DFT results

formula; symmetry; case; method; result
Hf₃As₂S₃; P-62m; -; MACE-MPA-0 (machine-learned potential); lowest zone-centre optic mode frequency (negative when imaginary) 74.40 cm-1
SrBaH4; P4/mmm; neutral H vacancy, 24-atom cell; DFT-PBE; "mean radial displacement of the defect's first coordination shell (positive outward) -0.062 Å; maximum host-atom displacement Δr_max 0.327 Å"